DFT results

In6Se5S (P3m1, #156), Cl(S) defect, site fraction 1/4 by rVV10 (remark: doubtful) → total magnetization of the cell 0.333 μB, largest on-site spin moment 0.031 μB
LaBiO2Te (I4mm, #107), Pb(Bi) defect, site fraction 1/5 by PBEsol (remark: doubtful: the moment doesn't fit the electron count, so bands are partly filled on this k-mesh) → total magnetization of the cell 0.739 μB, largest on-site spin moment 0.123 μB
CsFeGaF6 (P312), neutral F vacancy, 27-atom cell by r2SCAN+rVV10 → total magnetization of the cell 13 μB, largest on-site spin moment 3.761 μB
Ag2Cu2TiS4 (I-42m, #121), Al(Ti) defect, site fraction 1/4 by r2SCANh (remark: doubtful) → total magnetization of the cell 1 μB
NiIn2Te4 (I-4, #82), Fe(Ni) defect, site fraction 1/5 by r2SCAN → total magnetization of the cell 11.94 μB, largest on-site spin moment 3.444 μB
Mn3Si2Te6 (P-31c, #163), V(Mn)^0 defect (site 2 of 2), 44-atom supercell by r2SCAN (remark: not the ground state) → total magnetization of the cell 53 μB, largest on-site spin moment 4.627 μB
Ca3SiO (Imma, #74), Zr(Ca) defect (10-fold site), site fraction 1/18 by PBEsol (remark: doubtful: the moment doesn't fit the electron count, so bands are partly filled on this k-mesh) → total magnetization of the cell 0.740 μB, largest on-site spin moment 0.229 μB
beta-InSe (P63/mmc), Ir substituting for Se, 1 in 16 by HSE06+D3(BJ) (remark: doubtful) → total magnetization of the cell 1 μB
Ag3VSe4 (Pmn21), Mo substituting for V, 1 in 4 by PBEsol → total magnetization of the cell 1 μB, largest on-site spin moment 0.327 μB
K2NiF4-type Ca2SiO4 (I4/mmm, #139), Ta(Ca) defect, site fraction 1/10 by TASK → total magnetization of the cell 3 μB, largest on-site spin moment 2.047 μB
Cd4Hg2Se3Te3 (P3m1, #156), Au(Hg) defect (next to 1 Se and 3 Te), site fraction 1/6 by OFR2 (remark: doubtful: the moment doesn't fit the electron count, so bands are partly filled on this k-mesh) → total magnetization of the cell 0.556 μB, largest on-site spin moment 0.075 μB
Na2ThAs2 (P-3m1, #164), V(Th)^0 defect, 45-atom supercell by PBEsol (remark: doubtful: the cell isn't fully relaxed) → total magnetization of the cell 0.000 μB, largest on-site spin moment 0.000 μB
MgSeO4 (Pnma), H substituting for O (site 3 of 3), 1 in 32 by LDA → total magnetization of the cell 1 μB, largest on-site spin moment 0.315 μB
InGaZnO4 (R3m, #160), Na(In) defect, site fraction 1/7 by r2SCAN → total magnetization of the cell 2 μB, largest on-site spin moment 0.183 μB
ZnSiO3 ilmenite, Ta(Zn) defect, site fraction 1/8 by LDA → total magnetization of the cell 2.926 μB, largest on-site spin moment 1.685 μB
ordered AgAlS0.5Te1.5 (C2, #5), As(S) defect, site fraction 1/4 by MS0 → total magnetization of the cell 0.999 μB, largest on-site spin moment 0.189 μB
GaAl3N3P (Pm, #6), Cd(Ga) defect, site fraction 1/4 by PBEsol (remark: doubtful) → total magnetization of the cell 0.246 μB, largest on-site spin moment 0.034 μB
VMo2CrO6 (R3, #146), W(Cr) defect, site fraction 1/4 by mBEEF (remark: doubtful: the moment doesn't fit the electron count, so bands are partly filled on this k-mesh) → total magnetization of the cell 3.492 μB, largest on-site spin moment 2.205 μB
Mg3Zn4O7 (Imm2, #44), V(Zn)^0 defect (site 1 of 2), 28-atom supercell by MS1 → total magnetization of the cell 2 μB, largest on-site spin moment 0.386 μB
Ra2ScCuO4 (P4/mmm), Sn substituting for Sc, 1 in 4 by LDA (remark: doubtful) → total magnetization of the cell 0.001 μB, largest on-site spin moment 0.000 μB
Ba3Cr2S6 (R-3c), neutral Ba interstitial, 44-atom cell by AM05 (remark: not the ground state) → total magnetization of the cell 26 μB, largest on-site spin moment 3.747 μB
CaCu3Sn4O12 (Im-3, #204), V(Cu)^0 defect, 40-atom supercell by PBEsol → total magnetization of the cell 3 μB, largest on-site spin moment 0.516 μB
scheelite-type CaWO4, Au(W) defect, site fraction 1/8 by SOGGA → total magnetization of the cell 3 μB, largest on-site spin moment 0.685 μB
Na3Mn2SbO6 (C2/m, #12), Zn(Mn) defect, site fraction 1/6 by r2SCAN+rVV10 → total magnetization of the cell 5 μB, largest on-site spin moment 4.375 μB
ScCd3InO6 (R3m), Na substituting for Cd (site 2 of 3), 1 in 12 by vdW-DF-C09 (remark: doubtful: the moment doesn't fit the electron count, so bands are partly filled on this k-mesh) → total magnetization of the cell 0.736 μB, largest on-site spin moment 0.167 μB
zinc-blende AlN, Mn(Al) defect, site fraction 1/27 by r2SCAN+rVV10 → total magnetization of the cell 4 μB, largest on-site spin moment 3.372 μB
In3Ga2Al2Sb7 (Cm), neutral In vacancy (site 2 of 3), 42-atom cell by r2SCAN (remark: doubtful: the moment doesn't fit the electron count, so bands are partly filled on this k-mesh) → total magnetization of the cell 0.773 μB, largest on-site spin moment 0.164 μB
alpha-Li3N, S(N) defect, site fraction 1/8 by WC (remark: doubtful: the moment doesn't fit the electron count, so bands are partly filled on this k-mesh) → total magnetization of the cell 0.701 μB, largest on-site spin moment 0.009 μB
Fe2ZnAl (P4/mmm), neutral Zn-on-Fe antisite, 32-atom cell by HSE06 (remark: doubtful) → total magnetization of the cell 40.71 μB
chalcopyrite ZnGeAs2, Cr(Ge) defect, site fraction 1/8 by BEEF-vdW → total magnetization of the cell 2.002 μB, largest on-site spin moment 2.421 μB
Cs6OTe2 (Fm-3m, #225), As(Te) defect, dopant: As, 12.5% by PBEsol → total magnetization of the cell 1 μB, largest on-site spin moment 0.752 μB
Ta2VO6 (P4_2/mnm, #136), Ge(O) defect (site 1 of 2), site fraction 1/24 by r2SCAN+rVV10 (remark: not the ground state) → total magnetization of the cell 12 μB, largest on-site spin moment 2.273 μB